{"compound": "Zn4SnSiO8", "space_group": "F-43m", "method": "LDA", "computed band gap [eV]": 1.38}
{"compound": "Ca2Cl3Br", "space_group": "P-6m2", "method": "GGA-PBEsol", "remark": "without LO-TO splitting", "highest zone-center phonon [cm⁻¹]": 294}